First-principles data

1. baddeleyite-type HfO2, La_Hf-C_O complex: HSE06 pair binding energy (positive if bound) for C_O (q = +4) + La_Hf (q = -1) → (C_O–La_Hf) (q = +3) 1.76 eV, pair binding energy (positive if bound) for C_O (q = +3) + La_Hf (q = -1) → (C_O–La_Hf) (q = +2) 1.34 eV, pair binding energy (positive if bound) for C_O (q = +1) + La_Hf (q = -1) → (C_O–La_Hf) (q = 0) 0.96 eV, pair binding energy (positive if bound) for C_O (q = 0) + La_Hf (q = -1) → (C_O–La_Hf) (q = -1) 0.81 eV, pair binding energy (positive if bound) for C_O (q = -1) + La_Hf (q = -1) → (C_O–La_Hf) (q = -2) -0.01 eV, pair binding energy (positive if bound) for C_O (q = -2) + La_Hf (q = -1) → (C_O–La_Hf) (q = -3) -0.91 eV